Computed values

PBE+D3(BJ) run on cubic aluminium arsenide finished: bulk modulus B = 73 GPa; vs measured: bulk modulus = 74 GPa (zincblende)
PBE run on cobalt metal (Fm3̄m) finished: magnetization M = 1.6 μB per atom; vs measured: saturation moment per atom = 1.7 μB (close-packed cubic)
RPBE run on CaLa (P4/mmm), 1 + 1 superlattice finished: ρ0 × λ (∥ c) = 19.67 10⁻¹⁶ Ω m²
PBEsol run on iron monoboride (Pnma) finished: magnetization M = 0.6 μB per atom; vs measured: saturation moment per atom = 0.56 μB (extrapolated to 0 K)
LDA run on WSSe, two-dimensional structure, two layers, parallel, S over a hollow (remark: doubtful) finished: electron affinity (EA) = 3.6 eV
WC run on SbAsS₂I₂ (P2₁/m), 2 + 2 superlattice (remark: doubtful: it includes the strain energy of another functional's geometry) finished: heat of formation = -0.4 eV/atom
LDA run on SiGeO4 (F-43m), 1 + 1 superlattice finished: ρ = 2.458 g/cm^3, mean nearest-neighbour distance = 1.617 Å, lattice parameter a = 7.635 Å, mean separation ⟨d⟩ between silicon and its 4 closest neighbors = 1.599 Å, mean separation ⟨d⟩ between germanium and its 4 closest neighbors = 1.707 Å
PBE run on TiGaAl2Sb2As2 (P-4m2), 2 + 2 superlattice finished: ρ = 4.329 g/cm^3, mean nearest-neighbour distance = 2.582 Å, lattice parameter a = 4.263 Å, c-axis length = 11.92 Å, mean separation ⟨d⟩ between antimony and its 4 closest neighbors = 2.666 Å, mean separation ⟨d⟩ between arsenic and its 4 closest neighbors = 2.539 Å
MACE-MPA-0 (machine-learned potential) run on Mn₃Cu₃Sn₂ (P3̄m1), 2 + 2 superlattice finished: bulk modulus B = 39 GPa
r²SCAN run on LaThAg4 (P6/mmm), 2 + 2 superlattice finished: ρ = 9.312 g/cm^3, mean nearest-neighbour distance = 2.956 Å, lattice parameter a = 4.829 Å, c-axis length = 14.17 Å, mean separation ⟨d⟩ between thorium and its 14 closest neighbors = 3.286 Å, mean separation ⟨d⟩ between lanthanum and its 14 closest neighbors = 3.390 Å
PET-OMat-S+D3(BJ) (machine-learned potential) run on ZrSnSe2S2 (P3m1), 2 + 2 superlattice finished: mean atomic volume = 24 Å³/atom
MACE-MPA-0 (machine-learned potential) run on Fe₄CoCuNi₂ (P4/mmm), 1 + 1 superlattice finished: arithmetic mean of the Voigt and Reuss shear moduli = 61.26 GPa, modulus of elasticity (Hill average) = 163.5 GPa, elastic constant C11 = 281.3 GPa, elastic constant C12 = 63.20 GPa, elastic constant C13 = 135.2 GPa, elastic constant C33 = 258.1 GPa